## Sn6Ge2SSe5Te2 (Pm)
PET-OMat-S (machine-learned potential) results
energy of formation: -0.32 eV per atom

## WMo2 (Fmmm)
DFT-PBE results
remark: doubtful: it includes the strain energy of another functional's geometry
energy of formation: 0.02 eV per atom

## hafnium trichloride (P-31m)
MACE-MPA-0 (machine-learned potential) results
remark: doubtful: it includes the strain energy of another functional's geometry
energy of formation: -1.79 eV per atom
experiment: HfCl3 (phase not stated): formation enthalpy -195 kcal/mol (298 K)

## Ba4BiSb (Cmcm)
MACE-MPA-0 (machine-learned potential) results
energy of formation: -0.81 eV per atom